Calculated properties

Crystal & Symmetry & Case & Method & MBD-corrected HSE06 chain–chain binding energy E_bind [meV/Å] \\
\hline
Si2Te3 & C2/c & scheme: MBD, parts: chains & HSE06+MBD & 133 \\